Computed values

Task: estimate the r²SCAN on HSE06 geometries result for interstitial Co ($\mathrm{Co_{i}}$) in GaN (charge +1, spin 1, about C3v symmetry).
Answer: total net spin on cobalt atoms 1.77 electrons, total net spin on gallium atoms 0.03 electrons and total net spin on nitrogen atoms 0.20 electrons

Task: estimate the HSE06 hybrid DFT result for Co incorporated on the Hf sublattice ($\mathrm{Co_{Hf}}$) in monoclinic HfO$_2$ (charge -1, spin 2, about C1 symmetry).
Answer: total net spin on cobalt atoms 3.20 electrons, total net spin on hafnium atoms 0.02 electrons and total net spin on oxygen atoms 0.78 electrons